Calculations on MoCl5 adsorbed on a full inhibitor layer of (dimethylamino)dimethyl(3,3,3-trifluoropropyl)silane (bound by SiMe2(C2H4CF3)(NMe2) → SiC6H13NF3* + CH3*; 1.3 per nm²) on clean W(110) surface (in-plane cell area 1.48 nm²) with transition-state theory on optB88-vdW//r2SCAN+rVV10 (remark: not checked against measurements; the inhibitors move aside, over an unknown barrier; with estimated vibrations) yield an Ea(molecular desorption, 400 °C) in the Arrhenius rate law of 5.17 eV, a common logarithm of k_des in s⁻¹ for the molecularly adsorbed species leaving intact at 250 °C of -31.1, a common logarithm of k_des in s⁻¹ for the molecularly adsorbed species leaving intact at 400 °C of -20.0 and a common logarithm of k_des in s⁻¹ for the molecularly adsorbed species leaving intact at 550 °C of -13.0.
Calculations on tetrakis(dimethylamido)hafnium adsorbed on a full inhibitor layer of aniline (bound by aniline → C6H6N* + H*; 1.7 per nm²), less one molecule per cell, on bare amorphous HfO2 (1.19 nm² cell) with transition-state theory on r2SCAN+rVV10 (remark: not checked against measurements; one patch of a glass that a learned potential made; the reference layer relaxed to a lower form; with estimated vibrations) yield an Ea(molecular desorption, 250 °C) in the Arrhenius rate law of 3.12 eV, a log10 of the frequency factor for molecular desorption in s⁻¹ at 250 °C of 23.0, a common logarithm of k_des in s⁻¹ for the molecularly adsorbed species leaving intact at 150 °C of -14.2, a common logarithm of k_des in s⁻¹ for the molecularly adsorbed species leaving intact at 250 °C of -7.1 and a common logarithm of k_des in s⁻¹ for the molecularly adsorbed species leaving intact at 350 °C of -2.3.
With transition-state theory on HSE06-D3(BJ)//r2SCAN+rVV10, we obtain for bis(1-dimethylamino-2-propoxo)copper adsorbed on a full inhibitor layer of (dimethylamino)trimethylsilane (bound by SiMe3(NMe2) + H* → SiC3H9* + C2H7N; 2.8 per nm²), less one molecule per cell, on amorphous SiO2 surface bearing 4.1 OH groups per nm² (in-plane cell area 1.45 nm²) (remark: not checked against measurements; one patch of a glass that a learned potential made; the slab has a lower form; with estimated vibrations) an Ea(molecular desorption, 250 °C) in the Arrhenius rate law of 1.01 eV, a common logarithm of k_des in s⁻¹ for the molecularly adsorbed species leaving intact at 150 °C of 7.0, a common logarithm of k_des in s⁻¹ for the molecularly adsorbed species leaving intact at 250 °C of 9.3 and a common logarithm of k_des in s⁻¹ for the molecularly adsorbed species leaving intact at 350 °C of 10.8.